DFT results

- IrCo2Ni (R-3m): r²SCAN+rVV10 (remark: not the ground state) density of states N(E) averaged over approximately E_F ± 0.2 eV 1.100 states/eV per atom, avg. Fermi velocity v_F 3.132 10⁵ m/s, spin polarization P close to the Fermi level -69.40 %, largest local magnetic moment (spin contribution) 2.037 Bohr magnetons
- TiVCo2 (Pmm2, orthorhombic), in the TiTaCo2 lattice: PBE density of states N(E) averaged over approximately E_F ± 0.2 eV 1.311 states/eV per atom, avg. Fermi velocity v_F 2.137 10⁵ m/s, spin polarization P close to the Fermi level 6.35 %, largest local magnetic moment (spin contribution) 0.394 Bohr magnetons
- ZrN (P63/mmc, hexagonal): AM05 density of states N(E) averaged over approximately E_F ± 0.2 eV 0.375 states/eV per atom
- LaInGa (P-6m2, hexagonal): PBE density of states N(E) averaged over approximately E_F ± 0.2 eV 0.567 states/eV per atom, avg. Fermi velocity v_F 4.877 10⁵ m/s
- MgAlCH (P4/mmm, tetragonal), uniaxially strained by +1.5% along [110], zero transverse strain: PBE density of states N(E) averaged over approximately E_F ± 0.2 eV 0.105 states/eV per atom
- PdAuSn8 (C222, orthorhombic), -0.75% isotropic strain within the (001) plane: WC (remark: doubtful) density of states N(E) averaged over approximately E_F ± 0.2 eV 0.394 states/eV per atom
- BaHfH6 (R-3m, rhombohedral), at 1.5 GPa: PBE density of states N(E) averaged over approximately E_F ± 0.2 eV 0.077 states/eV per atom
- Fe2CoNi (P4/mmm), -0.5% biaxial strain in the (001) plane: PBE density of states N(E) averaged over approximately E_F ± 0.2 eV 1.207 states/eV per atom, spin polarization P close to the Fermi level -73.31 %, largest local magnetic moment (spin contribution) 2.817 Bohr magnetons, strain-induced change in total energy 0.183 meV atom⁻¹, direction-averaged in-plane stress σ_ip (positive for tension) -0.510 GPa